First-principles data

formula; system; method; remark; Ta 4f7/2 core-level binding energy relative to E_F (calibrated against one experimental peak) [eV]; tantalum 4f7/2 core-electron binding energy shift (ΔCEBE) from the same level in the substrate [eV]
bare Ta(110) slab; "surface Ta atom (bonded to H and 10 Ta, and to C of the adsorbate; level with the adsorbate-free surface's top heavy atom; one of 3 alike) beside the adsorbed product of the step AlMe2* → AlMe* + Me* (earlier: AlMe3 monomer dissociates at its bond to Me), areal coverage of 0.81 per square nanometer"; PBEsol ΔSCF on r²SCAN+rVV10 geometries; "its lab check passed, but had no case like this; the product may have lower forms"; 22.01; 0.44